DFT results

According to r2SCAN meta-GGA, the (0001) surface plane of rhombohedral TaRh₃ (R-3m, no. 166) (11.0 Å slab) has a DOS within ~0.2 eV of E_F of 0.935 states/eV per atom.